1. Au<sub>2</sub>Ta (space group Immm): GGA-PBEsol average volume per atom 16.8 Å3/atom
2. SnCu<sub>4</sub>O<sub>5</sub> (space group I4/m): SOGGA average volume per atom 10.5 Å3/atom
3. CS2 (space group Cmce), at 0.5 GPa: PET-MAD-S 1.6+D3(BJ) (machine-learned potential) (remark: doubtful: it relaxed to a cell whose proportions differ from the given one's by over 8%) average volume per atom 23.4 Å3/atom
4. GaCu<sub>2</sub>RhSc<sub>4</sub> (space group R-3m): GGA-PBEsol average volume per atom 16.9 Å3/atom
5. In<sub>3</sub>Rh (space group Cmcm), external pressure of 4 GPa: GGA-PBEsol average volume per atom 19.5 Å3/atom
6. Ni<sub>2</sub>SiGe (space group Fm-3m), external pressure of 4 GPa: SCAN average volume per atom 11.3 Å3/atom
7. C6H2B2Cl2Se4 (space group P-1): rVV10 average volume per atom 18.7 Å3/atom
8. PdNiCo<sub>2</sub> (space group P4/nmm): LDA average volume per atom 11.2 Å3/atom